DFT results

Formula	Space group	Theory	NN Nb–Se separation [Å]	NN W–Se separation [Å]	NN Nb–Te separation [Å]	NN W–Te separation [Å]
Nb₃WTe₆Se₂	Imm2, no. 44	r2SCAN+rVV10	2.57	2.58	2.78	2.78